RPBE at r2SCAN's lattice run on monoclinic HfO₂ (space group P2₁/c), N-Ta pair (N_O–Ta_Hf), charge 0, at a 4-fold site of O, C1 symmetry, atom: the defect's N, with 1 Ta, 3 Hf and 4 O as neighbours finished: Einstein frequency along the stiffest axis (all other atoms fixed) = 713 1/cm
DFT (r2SCAN) run on diamond cubic Si (space group Fd-3m), N on Si's site next to interstitial F, charge 0, C1 but nearly Cs symmetry, atom: the defect's F, with 1 Si as neighbours finished: Einstein frequency along the stiffest axis (all other atoms fixed) = 697 1/cm, Einstein-oscillator wavenumber ν̃_E for one atom vibrating along its second-stiffest axis in an otherwise rigid lattice = 117 1/cm, lowest vibrational wavenumber from the single-atom partial Hessian (all other atoms frozen) = 105 1/cm
DFT (r2SCAN) run on 4H-SiC (space group P63mc), Sc on Si's site next to Si on C's site, 4H polytype, charge 0, C3v symmetry, atom: the defect's Si, with 3 Si and 1 Sc as neighbours finished: Einstein frequency along the stiffest axis (all other atoms fixed) = 480 1/cm, Einstein-oscillator wavenumber ν̃_E for one atom vibrating along its second-stiffest axis in an otherwise rigid lattice = 479 1/cm, lowest vibrational wavenumber from the single-atom partial Hessian (all other atoms frozen) = 394 1/cm